Zn$_4$MgS$_3$Te$_2$ [Cm], neutral interstitial copper atom (Cu$_\text{i}$), 30-atom supercell
functional: DFT (r2SCAN)
maximum change in position of a host atom: 0.159 Å

SnMnCa$_2$Se$_4$ [P2/m], neutral selenium vacancy (V$_\text{Se}$) (next to 3 Ca, 2 Mn and 1 Sn), 32-atom supercell
functional: r2SCAN+rVV10
total spin magnetic moment of the cell: 20 Bohr magnetons
largest local magnetic moment (spin contribution): 4.619 Bohr magnetons

wolframite TaInO$_4$ [P2/c], zinc substituting for indium (Zn$_\text{In}$), 1 out of 4
functional: DSH
computed HOMO-LUMO energy gap ΔE$_{HL}$: 0.000 eV
total spin magnetic moment of the cell: 1 Bohr magnetons
largest local magnetic moment (spin contribution): 0.183 Bohr magnetons

SnInTi$_4$C$_2$ (11$\bar{2}$0) surface [P$\bar{6}$m2], 6.2 Å slab
functional: hybrid DFT (HSE06)
remark: doubtful: it includes the strain energy of another functional's geometry
γ$_{surf}$: 2.30 J/m2